Calculated properties

BEEF-vdW on rescaled rev-vdW-DF2 geometries gives C substituting for one Ni atom at a depth of 0.5 Å in Ni/Si-terminated NiSi(111) (shortest axis b, longest axis c, carbon relaxes out of the lattice site) (remark: the same calculation in rev-vdW-DF2 missed its lab check on pure metals) a substitution energy (C taken from gaseous CH4 minus 2 H2, Ni returned to ferromagnetic solid Ni) of 3.18 eV and a segregation energy (from the like site 4.0 Å deep, negative if this site is favored) of -0.97 eV.
r2SCAN+rVV10 gives a metal-ferroelectric-metal stack of (001)-oriented P4mm BaTiO3 and Pt(001) electrodes at zero bias (9 cation planes thick, ending in TiO2, fcc Pt strained to fit the film, abrupt single-domain model, polarity named as it started, at the interface that the polarization points toward) (remark: not checked against measurements; the film lost most of its polarization as it relaxed) a distance from the film's outermost cations to the electrode's first plane of 2.07 Å, a buckling of the electrode's first plane of 0.00 Å, a Bader charge of the nearer half of the electrode of -0.02 e/nm², a mean Bader charge of the film's outermost O of -1.15 e and a greatest height of the film's O beyond its outermost cations of -0.06 Å.
ωB97M-V/SMD//B3LYP-D4 gives the third transition state in the aqueous cleavage of the Ge-O bond of GeF3-OSiH3 (a cluster model of SiGe's oxide) by OH⁻ (3 further explicit waters, etchant at 1 mol/L, associative path; at this point: 2 H transfers) a Ge-O Wiberg bond order (bond to the leaving group) of 0.42, an intrinsic atomic orbital charge on the central Ge of 1.78 e and an intrinsic atomic orbital charge on the leaving O of -0.91 e.
r2SCAN+rVV10//rev-vdW-DF2 predicts that Ru(10-11): cyclo[CH(O)CH2CH2CHCHCH]* → cyclo[CCH(O)CH2CH2CHCH]* + H* (remark: the same calculation in rev-vdW-DF2 missed its lab check) has an activation barrier from the adsorbed reactant of 0.32 eV.
RPBE ΔSCF on r2SCAN+rVV10 geometries predicts that a Si atom (in C7H18NSi, which has no bond to the surface; bonded to N and 3 C) of reacted trimethyl(pyrrolidino)silane (turned into C7H18NSi (with H from the slab, with no bond to the surface)) on O/TiN(111) (1 ML in bulk-continuation N sites, 1/3 of the O present as OH) (areal coverage of 1.08 per square nanometer) (remark: not checked against measurements; an idealized termination; other products may be lower; the hole is probably overscreened in this small cell; a charge-transfer final state, so the main line may lie higher) has a core-level Si 2p3/2 binding-energy shift (relative to Si bonded to N and 3 C in gaseous SiMe3(NC4H8), after adding the adsorbate-free surface's work function) of 0.50 eV.
PBEsol on rescaled r2SCAN geometries (VASP) predicts that Pd substituting for Al at the (111) coherent twin boundary in cubic Al (aluminium) in Fm-3m (vs. its position in the bulk host) (remark: not checked against measurements) has a site energy (0.0 Å from the fault's middle, in hexagonal stacking) of 0.017 eV, a site energy (2.3 Å from the fault's middle, in cubic stacking) of 0.084 eV and a site energy (4.6 Å from the fault's middle, in cubic stacking) of -0.021 eV.
r2SCAN ΔSCF on r2SCAN+rVV10 geometries predicts that a surface O atom (bonded to Si, and to Zr of the adsorbate; 0.3 Å below the adsorbate-free surface's top heavy atom) beside the adsorbed product of the step O-SiMe3* + ZrCl4 → O-ZrCl3* + SiMe3Cl (earlier: SiMe3(NMe2) binds at O-H and loses NMe2 as HNMe2) on α-cristobalite SiO2(101) with 4.9 single silanols per nm² (coverage 0.61 per nm²) (remark: its lab check passed, but had no case like this; the product may have lower forms) has a core-level O 1s binding energy (from the vacuum level of the adsorbate-free surface, calibrated to one measured line) of 537.24 eV, a core-level O 1s binding-energy shift (relative to the substrate's own line) of -0.73 eV, an initial-state part of the O 1s shift (relative to the substrate's own line) of 0.03 eV and a final-state (screening) part of the O 1s shift (relative to the substrate's own line) of -0.76 eV.
ωB97M-V//ωB97X-D3(BJ) gives gaseous TiClBr3 (name: tribromochlorotitanium) a Ti 3d share of the extra electron's orbital in the relaxed anion of 72 %, a Br 4p share of the extra electron's orbital in the relaxed anion of 16 %, a Cl 3p share of the extra electron's orbital in the relaxed anion of 4 %, a share of the extra electron's orbital in the relaxed anion that lies outside the free atoms' occupied shells of 8 % and a root-mean-square radius of the extra electron's orbital in the relaxed anion of 1.4 Å.
r2SCAN on HSE06 geometries predicts that a fluorine-on-oxygen substitution in hexagonal lanthanum(III) oxide (S = 1/2 center in the 0 charge state, on the O sublattice, 6-fold coordinated by La at 2.73 Å on average, pseudo-C_3v) (remark: this charge is never the stable one; the defect's images may have set the spin's place) has a net spin on all the F atoms of 0.02 electrons, a net spin on all the La atoms of 0.53 electrons and a net spin on all the O atoms of 0.45 electrons.
r²SCAN predicts that an O vacancy with 2 N in place of 2 O beside it near the interface of amorphous HfO2 on amorphous InGaZn4O7 (0.6 Å into the amorphous InGaZn4O7 from interface 1) (remark: one site in one model; a nearby site is lower; a lower state of another sort isn't counted; includes a wider rearrangement of the stack; a lower structure may be missing; the defect moves or rebonds away from this site; not checked against measurements) has a passivation reaction energy (negative if exothermic) exchanging atoms with N2 molecules and O2 molecules (Fermi level at mid-gap of amorphous InGaZn4O7) of 6.61 eV.
r2SCAN+rVV10 gives a surface O atom (bonded to H and 2 Hf; 0.3 Å below the adsorbate-free surface's top heavy atom) beside intact adsorbed CO on hydroxylated monoclinic HfO2 (-111) facet with 2.3 terminal OH and 2.3 μ-OH groups per nm² (areal coverage of 0.76 per square nanometer) a bond length O-H of 0.96 Å, a shortest bond length O-Hf of 2.19 Å and a longest bond length O-Hf of 2.29 Å.
DD-PBE0 predicts that F on O's site in amorphous In-Ga-Zn oxide (In:Ga:Zn = 1:2:1) (at an O site originally bonded to Ga at 1.82 Å, Ga at 1.85 Å, Ga at 2.09 Å, Fermi level at the conduction band minimum, against ½F2 and ½O2) (remark: a learned potential made the glass; not checked against measurements; one site in one model; the ion has left its site, so it's more like an interstitial near a neutral vacancy) has a formation energy (charge -1) of -0.55 eV.
scalar-relativistic MP2 predicts that an isolated system of one neutral tantalum atom and one neutral bismuth atom (state: lowest found, energy reference: free atoms) (remark: not checked against measurements) has an interaction energy (1 Å apart) of 351.2 eV and an interaction energy (1.1 Å apart) of 226.8 eV.
RPBE on rescaled r2SCAN geometries predicts that a freestanding 1.19-nm-thick (111)-oriented thin film of cubic ZrN (zirconium mononitride) in Fm-3m (9 atomic layers thick, Zr-terminated top and bottom, current in the [10-1] direction at 300 K) (remark: not checked against measurements) has a ballistic conductance per width (Fermi level shifted by -0.2 eV) of 10.4 G₀/nm, a ballistic conductance per width (Fermi level shifted by -0.1 eV) of 9.80 G₀/nm, a ballistic conductance per width (Fermi level shifted by +0.1 eV) of 9.22 G₀/nm and a ballistic conductance per width (Fermi level shifted by +0.2 eV) of 9.77 G₀/nm.
LDA predicts that polar orthorhombic (Pca21) ZrO2 with Ce on 6.25% of the cation sites, with the dopants filling adjacent cation planes in turn, normal to the polar phase's b axis (stress-free, Zr30Ce2O64 cell, single domain, axis 1 the long one and 3 along the polarization as counted from fluorite) (remark: not checked against measurements) has a piezoelectric constant e33 of -2.03 C/m², a piezoelectric constant e31 of -1.15 C/m², a piezoelectric constant e32 of -1.76 C/m², a piezoelectric constant e15 of -0.14 C/m² and a piezoelectric constant e24 of 0.78 C/m².
r²SCAN gives SiGe (F-43m) with Sb on 3.7% of the Ge sites (8.7×10²⁰ cm⁻³) (ordered alloy, periodic array of neutral dopants, at the undoped r2SCAN lattice, site symmetry -43m) (remark: not checked against measurements) a mean nearest-neighbor distance of Sb of 2.563 Å, a displacement of Sb from the lattice site of 0.00 Å and a mean nearest-neighbor distance of the replaced atom in the undoped host of 2.402 Å.
optB88-vdW//rev-vdW-DF2 predicts that Ni(CH3N(CH3)CH2CHN(CH3)CH3)Cl2 on the mixed Al/Ni termination of NiAl(110) (remark: the same calculation in rev-vdW-DF2 missed its lab check; some starts fell apart, so it may be short-lived) has a formation energy (against Ni(s), CH4(g), NH3(g), HCl(g) and H2(g)) of 2.94 eV.
HISS gives F interstitial in an amorphous In-Zn mixed oxide (In:Zn = 1:2 by moles of metal) (at a site where it rests at charge -1 as a fluoride ion, with F bonded to Zn at 2.19 Å, In at 2.29 Å, Zn at 2.37 Å, In at 2.50 Å, In at 2.56 Å, Fermi level at the conduction band minimum, against ½F2) (remark: a learned potential made the glass; not checked against measurements; one site in one model) a formation energy (charge -1) of -3.39 eV.
HSE06 gives the Nb_Zr substitutional defect in freestanding single-layer β-ZrNCl (remark: such sites, shapes and spins missed their lab check) a net spin moment (charge +1) of 0.0 μB, a distance from the Nb atom to its nearest neighbour, N (charge +1) of 2.00 Å and a Bader charge of the Nb atom (charge +1) of 2.49 e.
TASK gives nitrogen vacancy (V_N) in the vicinity of the Si3N4/Si(001) interface (a-Si3N4 side, 3.7 Å from interface 1, site with 3 Si nearest neighbors) (remark: one site in one model; shallow levels aren't counted) a stable charge with the Fermi level at the VBM of Si of 1 e and a stable charge with the Fermi level at the CBM of Si of -1 e.
r2SCAN ΔSCF predicts that an In atom (neighbours O at 2.01, 2.11, 2.12, 2.20 and 2.25 Å; nearest metal In at 3.16 Å) in a-In–Ga–Zn–O with cation ratio In:Ga:Zn = 4:1:1 (non-defective cell, melt-quench realization 1) (remark: not checked against measurements; a learned potential made the glass) has a core-level In 3d binding-energy shift (relative to its element's mean in the defect-free film) of 0.14 eV.
r²SCAN predicts that a pair made of an oxygen-on-arsenic substitution and a silicon-on-aluminum substitution in zinc-blende aluminium arsenide in F-43m (charge +1, C3v symmetry, local vibrational mode: the highest of 5, 2-fold degenerate) has an isotope shift of the harmonic wavenumber (¹⁸O in place of ¹⁶O at the defect's O) of -20.0 cm-1.
PBEsol on r2SCAN geometries predicts that the recoil ejection of F from the surface of fluorinated α-Al2O3(0001), with 5.1 terminal F and 5.1 bridging F per nm² (primary knock-on atom F in the topmost position, 1 F–Al bond to the slab, directed along the normal toward vacuum, 1.37 nm² cell, 0 K) (remark: not checked against measurements) has a frozen-atom removal energy (to take neutral F far away with every atom frozen) of 7.23 eV.
r2SCAN+rVV10 predicts that the ligand transfer O* + NbCl5 → O-NbCl4* + Cl*, which hands Cl to a top Zn atom (originally bonded to 3 O) on bare (10-10) surface of wurtzite ZnO (surface unit cell of 1.34 nm²) has a Bader charge of the reacting Zn atom at the transition state of 1.26 e, a Bader charge of the reacting O atom at the transition state of -1.11 e, a Bader charge of the reacting Nb atom at the transition state of 2.56 e and a Bader charge of the reacting Cl atom at the transition state of -0.64 e.
r2SCAN with HSE06 band edges + a polaron self-interaction correction gives a copper-on-aluminum substitution in CuAu-ordered GaAlAs2 in P-4m2 (ordered phase of the alloy) (remark: less sure for a partly filled d or f shell; may be too deep; this method missed its lab check) a transition level above valence band (-1/-2) of 1.03 eV and a transition level below conduction band (-1/-2) of 0.82 eV.
r²SCAN gives an In atom (bonded to 5 O; to 6 O without the defect; 3.11 Å from the defect) at an O vacancy holding one H (charge +1; as H on metal; the missing O was bonded to 2 In and 2 Zn; nearest metals Zn at 1.8 Å, In at 2.2 Å, Zn at 2.6 Å, In at 3.1 Å and Ga at 3.1 Å) in a-In–Ga–Zn–O with cation ratio In:Ga:Zn = 3:1:1 (remark: not checked against measurements; a learned potential made the glass; without the cell's charged background, about 0.2 eV higher per unit of positive charge; with the core hole its sign may differ) an initial-state In 1s binding-energy shift (relative to its element's mean in the defect-free film) of 0.23 eV and an initial-state In 1s binding-energy shift (relative to the same atom without the defect) of 0.39 eV.
LAK on r2SCAN geometries gives an O atom (bonded to 4 In; to 3 In without the defect; 3.79 Å from the defect) at an O vacancy holding one H (charge -1; as H on metal; the missing O was bonded to 3 In and 1 Zn; nearest metals In at 1.7 Å, Zn at 2.1 Å, In at 2.5 Å, In at 2.6 Å and In at 3.4 Å) in a-In–Ga–Zn–O with cation ratio In:Ga:Zn = 5:1:3 (remark: such values missed their lab check; a learned potential made the glass; it may ionize in a larger cell; metals trap two of the electrons, and in HSE06 such forms are almost never as stable as charge +1) a quadrupole coupling C_Q of ¹⁷O of 2.13 MHz.
PBEsol ΔSCF on r2SCAN+rVV10 geometries predicts that an O atom (in C12H27HfO3; bonded to C and Hf; accepting an H bond from N; one of 3 alike) of the adsorbed product of the step N-H* + Hf(OtBu)4 → N-Hf(OtBu)3* + tBuOH on (0001) face of beta-Si3N4 bearing 6.0 NH2 and 6.0 NH species per square nanometre (areal coverage of 0.67 per square nanometer) (remark: its lab check passed, but had no case like this; the product may have lower forms) has a core-level O 1s binding energy (from the vacuum level of the adsorbate-free surface, calibrated to one measured line) of 535.05 eV.
HSE06 gives Ta on Cd's site in zinc-blende CdS in F-43m (remark: spin-orbit coupling matters here, and is left out; less sure for a partly filled d or f shell) a transition level above valence band (+3/+2) of 1.08 eV, a transition level below conduction band (+3/+2) of 1.03 eV, a transition level above valence band (+2/+1) of 1.49 eV and a transition level below conduction band (+2/+1) of 0.62 eV.
DD-r2SCAN gives a hafnium-on-silicon substitution in 4H-carborundum (lowest-energy configuration for each charge state) (remark: not checked against measurements) a lowest principal value of the elastic dipole (positive if it expands the crystal) (charge 0) of 10.9 eV, a middle principal value of the elastic dipole (positive if it expands the crystal) (charge 0) of 16.8 eV and a highest principal value of the elastic dipole (positive if it expands the crystal) (charge 0) of 16.8 eV.
scalar-relativistic PBE0 gives an isolated system of one neutral hydrogen atom and one neutral strontium atom (lowest-lying state found, central collision (b = 0), energy in the centre-of-mass frame) (remark: not checked against measurements) a distance of closest approach (at 1 eV) of 1.432 Å, a distance of closest approach (at 3 eV) of 1.294 Å, a distance of closest approach (at 10 eV) of 1.039 Å, a distance of closest approach (at 30 eV) of 0.771 Å, a distance of closest approach (at 100 eV) of 0.516 Å and a distance of closest approach (at 300 eV) of 0.3204 Å.
GGA-PBEsol predicts that Ti substituting for Si at the (112)[1-10] symmetric tilt grain boundary in C11b MoSi2 (1.22 solute atoms per nm²) (remark: not checked against measurements) has a segregation energy from the same sort of site in bulk MoSi2 (negative if bound) (most stable site) of -1.41 eV.